| formula | case | method | remark | Cu 2p BE shift referenced to the copper-on-hafnium defect with charge -3 [eV] | Cu 2p BE shift due to initial-state effects, relative to the Cu-on-Hf defect at q = -3 [eV] | final-state contribution to the Cu 2p core-level shift relative to Cu on the Hf site in charge state -3 [eV] |
|---|---|---|---|---|---|---|
| monoclinic hafnium(IV) oxide | complex of interstitial copper and a sulfur atom occupying an oxygen lattice site, charge -1, on the O site with 3 Hf at 2.04 to 2.14 Å, atom: Cu with 3 O at 1.97 to 2.42 Å, 1 S at 2.49 Å and 5 Hf at 2.63 to 2.84 Å, part of the defect | r2SCAN ΔSCF | such values missed their lab check, which had only other elements | 2.66 | 3.36 | -0.70 |